{"compound": "Al6Si5", "space_group": "R-3c, rhombohedral", "method": "DFT-PBEsol", "average volume per atom [Å^3/atom]": 19.1}
{"compound": "MgSnPbSe3", "space_group": "P2_1/m, monoclinic", "method": "DFT-r2SCAN", "average volume per atom [Å^3/atom]": 30.2}